Ag6Sr5Te2 (space group P-3m1) by r²SCAN+rVV10 → spin polarisation of the current, negative for the minority spin 0.0 %, root-mean-square Fermi velocity 7.81 10⁵ m/s, lowest plasma frequency of any direction 0.53 eV, resistivity times mean free path 28.4 10⁻¹⁶ Ω m², resistivity times mean free path, along the best axis 19.2 10⁻¹⁶ Ω m², resistivity times mean free path, along the worst axis 709.0 10⁻¹⁶ Ω m²
Pb2Ba3Se2 (space group R-3m) by r²SCAN+rVV10 → formation energy -1.63 eV/atom